We ran RPBE//r2SCAN+rVV10 on initially unpassivated RuAl(110) with chlorine adsorbed to an areal density of 12.0 atoms/nm² (in-plane supercell area: 1.00 nm2) (remark: a rebuilt layer, which a real surface needn't reach; r2SCAN+rVV10 missed its lab check on level shifts; r2SCAN+rVV10's magnetism here may be an artefact) and found that its E$_{vac}$ − E$_F$ is 5.15 eV and its shift in work function (ΔΦ) caused by the surface modification is 0.57 eV.
When one triplet O2 molecule in borosilicate glass with four B to 15 Si (modelled as Si30B8O72) (at one cell's lowest site, centred 3.38 Å from the nearest atom of the undisturbed glass, closest contact O to O 3.15 Å, at rest) is calculated with r2SCAN+rVV10 (remark: the glass is a bond-switching model; the search can miss sites where the gas takes an electron or reacts), the sum of the net Bader charges of the molecule's atoms is -0.01 e, the proportion of the isolated molecule's spin that remains localised on it is 1, the separation of the bonded atoms in the molecule is 1.225 Å, the maximum atomic displacement of the glass is 0.06 Å and the energy cost of deforming the glass is 0.00 eV.
When one N2 molecule in glassy Na$_2$Si$_2$O$_5$ (at one cell's bottleneck, in a ring of 2 Na, 3 Si and 5 O atoms, centred 1.27 Å from the nearest atom of the undisturbed glass, closest contact N to Na 2.46 Å) is calculated with r2SCAN on r2SCAN+rVV10 geometries (remark: not checked against measurements; a learned potential made the glass; bonds of the glass change; a lower path may be missing), the percolation barrier for permeation through the glass, measured from the free gas is 1.74 eV and the diffusion activation energy E$_D$ (maximum along the most favourable pathway through the glass, measured from the most stable site) is 1.30 eV.
We ran DFT-r2SCAN on an O atom (bonded to 3 In; 2.99 Å from the defect) at interstitial H (charge -1; as H on metal; nearest metals Ga at 1.6 Å, In at 2.8 Å, In at 3.1 Å, In at 3.3 Å and Ga at 3.3 Å) in non-crystalline In–Ga–Zn oxide with [In]:[Ga]:[Zn] = 4:1:1 (remark: such values missed their lab check; a learned potential made the glass; usually not the lowest form at this charge) and found that its ¹⁷O quadrupole coupling C_Q (eQV_zz/h) is 6.19 MHz and its electric field gradient asymmetry parameter is 0.30.
When the reaction Ni(Me-amd)2* → Ni(Me-amd)* + Me-amd* on Al/Ni-terminated NiAl(110) precovered with 2.4 Me-amd per nm² (1.64 nm² cell, Me-amd: N,N'-dimethylacetamidinate) is calculated with rev-vdW-DF2 (remark: this method missed its lab check on clean surfaces' barriers; the barrier may be far too high, as the path may not begin at the reactant's lowest pose; the saddle has no imaginary mode on a rigid slab; any barrier to entering the layer is left out), the saddle-point energy with respect to the gaseous reactant is -1.07 eV.
We ran LAK on r2SCAN geometries on an O atom (bonded to 2 Ga and 2 Zn; 3.22 Å from the defect) at an O vacancy holding one H (charge +1; as H on metal; the missing O was bonded to 2 In and 1 Zn; nearest metals In at 2.1 Å, Zn at 2.5 Å, Zn at 2.6 Å, In at 2.7 Å and Zn at 3.2 Å) in amorphous In-Ga-Zn oxide (In:Ga:Zn = 2:1:2) (remark: such values missed their lab check; a learned potential made the glass) and found that its ¹⁷O quadrupole coupling C_Q (eQV_zz/h) is 1.80 MHz.
When an ordered monolayer of the sulfonic acid C6H6O3S (R-SO3H → RSO3* + ½ H2, R = phenyl) on bare Ag(111) is calculated with optB88-vdW on rev-vdW-DF2 geometries (remark: this kind of calculation missed its lab check), the surface density that minimises the energy per adsorbed molecule (3.47, 3.97 and 4.63 compared) is 4.63 molecules/nm².
When CHOH adsorbed on Ir(111) precovered with 3.9 CO per nm² (1.03 nm² cell) is calculated with rev-vdW-DF2, the shortest C-Ir distance (adsorbate C, surface Ir) is 1.91 Å, the intra-adsorbate C–H bond length is 1.10 Å, the intra-adsorbate C–O bond length is 1.31 Å and the intra-adsorbate O–H bond length is 0.99 Å.
When Ge migration by the interstitial mechanism in Nb4N3 in I4/mmm is calculated with DFT-r2SCAN (remark: not checked against measurements; a lower path may be missing), the in-plane migration barrier, (001) plane is 3.97 eV, the upper limit on the migration energy for diffusion in all three dimensions is 5.81 eV and the dissolution energy of Ge at the rate-limiting saddle point (reference: bulk germanium) is 7.71 eV.
When CH$_3$N(CH$_3$)CH$_2$CHN(CH$_3$)CH$_3$ adsorbed on CoSi$_2$(110) exposing both Co and Si atoms is calculated with RPBE//rev-vdW-DF2 (remark: the same calculation in rev-vdW-DF2 missed its lab check), the reaction energy to form it from the gases CH$_4$, NH$_3$ and H$_2$ is 7.42 eV.
We ran HISS on a $\mathrm{Ir_{Ti}}$ center in tetragonal O$_3$SrTi in I4/mcm, No. 140 (spin magnetic moments of 1 and 0 μB in charge states 0 and -1, respectively) (remark: depends on the cell's size; may include a distortion of the host itself; from an extrapolated curve; such barriers missed their lab check, and real ones can be far lower) and found that its classical activation energy for hole capture at charge -1, from the CC diagram is 0.62 eV.
When the removal of one surface atom as GeCl2(g) on Ge(110), with one H on each top Ge atom, after replacing 2.2 H per nm² by Cl (1.36 nm² cell) is calculated with rev-vdW-DF2//r2SCAN+rVV10 (remark: not checked against measurements; an upper bound), the lowest removal energy found among the sites, with any ligands supplied by the surface is 3.10 eV.
When an In atom (bonded to 6 O at 2.14 to 2.27 Å) in amorphous In-Ga-Zn oxide (In:Ga:Zn = 3:2:1) (defect-free, quenched sample 7) is calculated with r2SCAN with semicore states (remark: such values missed their lab check, which had only other elements; a learned potential made the glass), the ¹¹⁵In C_Q is -69 MHz.
When a 0°-aligned H-WTe$_2$ bilayer undergoing interlayer slip from AbA BcB to AbA CaC (site letters run upward through the stack, cations lowercase and anions uppercase) is calculated with r2SCAN+rVV10 (remark: not checked against measurements), the energy per unit length of a shear soliton (FK model) is 0.883 eV/nm, the tensile domain wall energy γ$_{DW}$ from the Frenkel-Kontorova model is 1.373 eV/nm and the tensile domain wall width (Frenkel-Kontorova model) is 6.23 nm.
When a $\mathrm{Pd_{Si}}$ center in 4H-CSi (4H polytype, charge 0, spin 1, on the hexagonal site of Si, about Cs symmetry, nucleus: C with 4 Si at 1.88 to 1.89 Å, 4.76 Å from the atom with the most spin, mean of 3 alike) is calculated with DD-PBE0 on HSE06 geometries (remark: the ground state is unsure), the isotropic ¹³C hyperfine coupling constant is 7.25 MHz, the ¹³C anisotropic hyperfine parameter b (A∥ = a + 2b) is 1.46 MHz and the Voronoi atomic spin population ρ is 0.027 electrons.
When the N primary knock-on atom (PKA) in GaN in P6$_3$mc, No. 186 (WZ, PKA coordinated by 4 Ga, 192 atoms, 0 K, [0.11 0.08 -0.19 -1] recoil, 10° to a PKA→bonded neighbor vector, impact parameter b = 0.3 Å for Ga 1.9 Å downrange, single run, E$_{PKA}$ = 32.6 eV) is calculated with r2SCAN molecular dynamics, the recoil atom kinetic energy after 293.44 fs is 0.14 eV, the recoil atom kinetic energy after 437.3 fs is 0.33 eV and the recoil atom kinetic energy after 658.34 fs is 0.09 eV.
We ran HSE06 ΔSCF on r2SCAN+rVV10 geometries on an N atom (bonded to 2 C and Si, and to In of the surface) of intact adsorbed SiMe3(NMe2) on clean (111) facet of bixbyite-structured In$_2$O$_3$ (surface coverage 0.56 nm⁻²) (remark: its lab check passed, but had no case like this) and found that its N 1s core-level binding energy (CLBE, from the surface's pre-adsorption vacuum level, aligned to one measured peak) is 404.72 eV.
We ran r2SCAN with semicore states on an O atom (bonded to 3 Ga at 1.85 to 1.90 Å) in amorphous Ga2O3 (defect-free, quenched sample 6) (remark: such values missed their lab check; a learned potential made the glass) and found that its ¹⁷O quadrupole coupling C_Q (eQV_zz/h) is 5.43 MHz.
We ran DD-PBE0 on interstitial oxygen in amorphous indium gallium zinc oxide (In:Ga:Zn = 4:2:3) (at a site where it rests at charge 0 as a peroxide ion, with O bonded to In at 2.12 Å, In at 2.20 Å, In at 2.55 Å, and O bonded to Zn at 1.94 Å, In at 2.18 Å, Ga at 2.23 Å) (remark: a learned potential made the glass; not checked against measurements, and a related check on crystals missed; a single hole may be bound too weakly; one site in one model; includes a lasting rearrangement of the glass) and found that its (0/−1) charge transition level below the CBM is 0.84 eV.
We ran TASK on an S-treated OSi2≡Si dangling bond near the interface of the HfO$_2$/SiO$_2$ bilayer on Si(001) (distance from interface 4 0.5 Å, within Si, underside (001) face adjoining SiO$_2$) (remark: one site in one model; one charge is only metastable; a lower structure may be missing; the passivant also bonds to other atoms; its rebonding leaves an atom further out short of a bond; its depth differs with its charge; the same calculation in HSE06 missed its lab check) and found that its thermodynamic charge-state transition energy (0/-1) from the top of the silicon valence band is -0.35 eV.
We ran binary-encounter-Bethe (BEB) theory on G0W0 levels//ωB97X-D3(BJ) on gaseous GeCl3(NC4H8) (name: trichloro(pyrrolidino)germane) (remark: not checked against measurements) and found that its total ionisation cross section σ$_{ion}$ for 10 eV electrons is 0.0754 Å², its total ionisation cross section σ$_{ion}$ for 12 eV electrons is 0.379 Å², its total ionisation cross section σ$_{ion}$ for 15 eV electrons is 3.26 Å², its total ionisation cross section σ$_{ion}$ for 20 eV electrons is 9.25 Å², its total ionisation cross section σ$_{ion}$ for 30 eV electrons is 17.8 Å² and its total ionisation cross section σ$_{ion}$ for 50 eV electrons is 24.6 Å².
When one impact of a neutral 25 eV Ar atom on initially bare monoclinic HfO2(-111), after adding 10.7 HF per nm² (incident along the normal, on a line that passes 1.26 Å from H 0.3 Å below the top and 1.79 Å from F 0.2 Å below the top, slab at 0 K, at the moment of the greatest force on the projectile) is calculated with r2SCAN+rVV10 on r2SCAN geometries (remark: not checked against measurements; one trajectory, not a mean), the P.E. w.r.t. the resting slab and a non-interacting projectile is 9.37 eV.
We ran r2SCAN molecular dynamics on the recoil ejection of CuCl from the surface of (100) surface of copper, initially bare, with 1.0 chlorine atoms added per square nanometer (outward-normal kick to the whole CuCl group incl. shared ligands, 8 Cu-Cu and 3 Cl-Cu bonds to the surface, Cu 1.67 Å below the highest atom, 1.01 nm² cell, 0 K, single trajectory at 5.193 eV recoil) and found that its potential energy change ΔV at 16.71 fs along the trajectory is 0.62 eV, its potential energy change ΔV at 34.89 fs along the trajectory is 1.51 eV, its potential energy change ΔV at 54.19 fs along the trajectory is 2.14 eV, its potential energy change ΔV at 80.81 fs along the trajectory is 3.14 eV, its potential energy change ΔV at 107.09 fs along the trajectory is 3.61 eV and its potential energy change ΔV at 142.27 fs along the trajectory is 3.99 eV.
We ran RPBE on aluminum substituted on an Si site at the coincidence interface of tetragonal MoSi$_2$(110) with O-terminated low (α) quartz SiO$_2$(0001) (Γ = 1/1.59 atoms/nm², 9:7 interface supercell, twisted by 19°, SiO$_2$ lattice strained 4.4% and 4%) (remark: not checked against measurements; an idealized interface, with no sites tried inside the SiO2; the partner has distorted) and found that its minimum segregation energy over all sites, relative to a substitutional site in bulk MoSi$_2$ (negative if bound) is -0.83 eV.